Calculations on InGeTe3 (R-3) (wavelength: 980, thickness: 1500, diameter: 20, bias: 2, gap: HSE06, bands: hse06) with a photodiode's simulation (drift-diffusion, with HSE06's gap and carriers and r2SCAN+rVV10's spectrum) yield a PD bandwidth of 11.69 GHz, a quantum efficiency at a wavelength of 980 nm of 84 %, a bandwidth × quantum efficiency of 9.84 GHz and a saturation photocurrent per unit area of 2060.4 A/cm².
With PBEsol, we obtain for SmNi2As2 (I4/mmm) an intrinsic resistivity at 300 K of 28 micro-ohm cm.
With HSE06, of the electrons alone, at long wavelengths, we obtain for wolframite-type ScNbO4 a birefringence Δn of 0.114 and a refractive index (RI) of 2.139.
Calculations on Ru2Zn3Sn2 (Pnma) with r2SCAN+rVV10 yield a modulus of rigidity of 70 GPa and a Young's modulus E of 180 GPa.
Calculations on a (011)-oriented surface of Sr2CdP2 (Cmc2_1) with r2SCAN yield an E_surf of 0.8 J m-2.
With r2SCAN, we obtain for Mn2Pt9Sb (P4/mmm) a bulk modulus B of 219 GPa.
With an index that was given by hand, we obtain for ordered AcTe0.5Se0.5 (R-3m) (gap: HSE06, wavelength: 193, period: 100, width: 30, height: 150) (remark: with an index that was given by hand) a wire grid polarizer contrast ratio at 193 nm of 23.8 dB, a WGP transmittance at 193 nm of 28 %, a refractive index n of the film at 193 nm of 1.82 and a k (film, λ = 193 nm) of 1.65.
Calculations on a (001)-oriented surface of Ca2Sb2O7 (Imma) with r2SCAN (remark: perhaps lowered by a distortion) yield an E_surf of 1.7 J m-2.